Simulation summary

Task: estimate the r²SCAN result for In substituting for Sn (site 1 of 2) in TiSn2PtSe8 (P3m1) (1 in 6).
Answer: computed electronic gap between occupied and empty levels 0.000 eV

Task: estimate the HSE result for a neutral P-site vacancy (site 3 of 4) in ordered Ta0.5Nb0.5P (C2) (cell size N_atoms = 36).
Answer: computed electronic gap between occupied and empty levels 0.000 eV